MoHf20Ge11 [Amm2] was studied in HISS, where its density of states N(E) averaged over approximately EF ± 0.4 eV equals 0.403 states/eV per atom.